| Crystal | System | Theory | Remark | Bond dissociation energy at 0 K [eV] |
|---|---|---|---|---|
| the gas-phase dissociation Ti(NHMe)(OMe)3 → Ti(OMe)3 + NHMe | - | PBE0-D3(BJ)//ωB97X-D3(BJ) | not checked against measurements | 3.06 |
| InFI + I channel of gas-phase InFI2 dissociation | - | PBE0-D3(BJ)//ωB97X-D3(BJ) | not checked against measurements | 2.54 |
| the gas-phase dissociation Al(CF3)2 → Al(CF3) + CF3 | - | r²SCAN-D4//ωB97X-D3(BJ) | not checked against measurements | 1.76 |
| gas-phase dissociation CH2=CF → CF + CH2 | parent molecule: 1-fluorovinyl radical | ωB97M-V//ωB97X-D3(BJ) | not checked against measurements | 5.32 |